crystal	symmetry	system	theory	remark	c-axis effective activation energy for diffusion mediated by Re vacancies at 300 °C, E_f + Em [eV]
Al6Re	Cmcm	0.2 at.% Al-rich	RPBE + dilute-defect thermodynamics	the same calculation in r2SCAN missed its lab check on diffusion in compounds; a lower path may exist; may not be converged with the cell's size	4.15